Computed values

When an individual Cu ad-atom on Cu(100) whose topmost layer has one in four atoms replaced by Co is calculated with transition-state theory on PBEsol (remark: not checked against measurements; the added element's arrangement is assumed), the jump rate per path along the easiest diffusion direction at 25 °C is 2.6 s⁻¹, the jump rate per path along the easiest diffusion direction at 100 °C is 730 s⁻¹, the jump rate per path along the easiest diffusion direction at 250 °C is 440000 s⁻¹ and the jump rate per path along the easiest diffusion direction at 400 °C is 1.5e+07 s⁻¹.